First-principles data

crystal	space group	system	method	distance from the B atom to its nearest neighbour, Se (charge +5) [Å]	displacement of the B atom from the lattice site (charge +5) [Å]	distance from the B atom to its nearest neighbour, Se (charge +3) [Å]	displacement of the B atom from the lattice site (charge +3) [Å]	distance from the B atom to its nearest neighbour, Se (charge +1) [Å]	displacement of the B atom from the lattice site (charge +1) [Å]
orthorhombic Sb2Se3	Pnma	B on Se's site, on the 4c site with 5 Sb neighbours at a mean 3.00 Å	HSE06	1.90	3.18	2.03	2.52	2.02	2.94